BH3* → BH2* + H* on Mo(110) already carrying 6.2 × 10¹⁴ Br adatoms/cm², surface cell area 1.12 nm² by r²SCAN+rVV10//rev-vdW-DF2 (remark: the same calculation in rev-vdW-DF2 missed its lab check on clean surfaces' barriers; any barrier to entering the layer is left out) => energy of the activated complex relative to the reactant in the gas phase -2.39 eV